Calculated properties

When neutral H at an interstitial site in Mg3Rb2GeP4 (space group C222, no. 21) (30-atom cell, chemical potentials of the pure elements) is calculated with DFT-r2SCAN, the E_form is 0.89 eV. When Zn substituting for Ga in TlGaF6 (space group R-3) (1 in 4) is calculated with DD-PBE0 (remark: doubtful: the run may have ended in a false, metastable or unconverged electronic or spin state), the theoretical max. energy gap near E_F is 4.433 eV, the theoretical energy of the lowest unoccupied state relative to the highest occupied state is 0.000 eV and the maximum atom-resolved spin moment is 0.182 μ_B. We ran TM on a neutral W-on-Te antisite (site 3 of 4) in WNb2Se2Te4 (space group P3m1, no. 156) (36-atom cell, chemical potentials of the pure elements) (remark: doubtful: it includes the strain energy of another functional's geometry) and found that its E_form is 3.80 eV. When Rh3W (space group Pmmn, no. 59) is calculated with DFT-PBEsol, the bulk modulus K is 318 GPa. When a (0001)-oriented surface of MoTa4 (space group R-3m, no. 166) (4.7 Å thick film) is calculated with MS0, the E_vac − E_F is 3.67 eV. When neutral H at an interstitial site in NiLaO6At (space group P312, no. 149) (27-atom cell, chemical potentials of the pure elements) is calculated with DFT-PBEsol, the E_form is 2.05 eV. We ran HISS on a (110)-oriented surface of MnHf3N (space group Cmcm, no. 63) (6.2 Å thick film) and found that its maximum atom-resolved spin moment is 4.527 μ_B. When a (110)-oriented surface of PdPt5 (space group P4/mmm, no. 123) (3.9 Å thick film) is calculated with DFT-PBEsol (remark: doubtful), the density of states within about 0.2 eV of the Fermi energy is 1.742 states/eV per atom.